Calculated properties

CdSiO3 in C2/m; optB86b-vdW (remark: doubtful: it includes the strain energy of another functional's geometry); heat of formation -2.06 eV/atom; vs experiment: CdSiO3 (phase not stated): formation enthalpy -1189 kJ/mol, or -2.465 eV/atom (298 K)
Ca2Ni12As4P3 in No. 174; GGA-PBE; heat of formation -0.56 eV/atom
Mo6SnS8 in No. 148; GGA-PBE; heat of formation -0.66 eV/atom
VNi5Cd2C2 in No. 127; GGA-PBE; heat of formation 0.29 eV/atom
cubic lead titanium oxide; r2SCAN meta-GGA (remark: doubtful: it includes the strain energy of another functional's geometry); heat of formation -2.56 eV/atom; vs experiment: PbTiO3 (macedonite, P4mm): formation enthalpy -1198.7 kJ/mol (298.15 K)
W3MoSe6Te2 in No. 6; PW91 (remark: doubtful: it includes the strain energy of another functional's geometry); heat of formation -0.45 eV/atom
CuCrAsCl in No. 160; GGA-PBE; heat of formation -0.07 eV/atom
ZrNb5CN5 in No. 156; GGA-PBEsol; heat of formation -1.29 eV/atom